{"formula": "trigonal SnWSSe3", "sg": "P3m1, No. 156", "case": "lattice fixed to that of TiWSSe3", "xc": "TM", "electronic DOS in a window of about ±0.2 eV centered on the Fermi energy [states/eV per atom]": 0.229}
{"formula": "cubic ordered Mg0.25Hg0.75Te", "sg": "P-43m, No. 215", "xc": "DFT-r2SCAN", "remark": "without LO-TO splitting", "maximum zone-center phonon frequency (no LO-TO splitting) [1/cm]": 242}
{"formula": "hexagonal Ba3Pb3Sr2Ta4O18", "sg": "P-6, No. 174", "xc": "DFT-PBEsol", "ε∞ (isotropic average)": 4.644, "directionally averaged long-wavelength refractive index": 2.155, "birefringence Δn (ne − no)": -0.255}
{"formula": "rhombohedral Al2AuZn3", "sg": "R-3m, No. 166", "case": "lattice fixed to that of Mg2AuZn3", "xc": "DFT-r2SCAN", "electronic DOS in a window of about ±0.2 eV centered on the Fermi energy [states/eV per atom]": 0.340, "polarization-averaged intraband plasma energy [eV]": 8.996, "free-carrier plasma energy in the ab plane [eV]": 8.558, "Drude plasma frequency for light polarized along c [eV]": 9.813, "ρ0λ averaged over transport directions [10⁻¹⁶ Ω m²]": 7.993, "product of resistivity and electron mean free path in the ab plane [10⁻¹⁶ Ω m²]": 8.875}
{"formula": "hexagonal Zr6PtSi2", "sg": "P-62m, No. 189", "xc": "rev-vdW-DF2", "electronic DOS in a window of about ±0.2 eV centered on the Fermi energy [states/eV per atom]": 1.021}
{"formula": "cubic Sr3NF3", "sg": "Pm-3m, No. 221", "xc": "DFT-r2SCAN", "formation enthalpy [eV per atom]": -2.94}
{"formula": "tetragonal MgYNO", "sg": "P4/mmm, No. 123", "xc": "MACE-MPA-0 (machine-learned potential)", "bulk modulus K [GPa]": 155}
{"formula": "Ba2HgO2Br2", "sg": "C2/m", "case": "+1.2% uniaxial strain along [001]", "xc": "DSH", "calculated energy band gap [eV]": 6.23}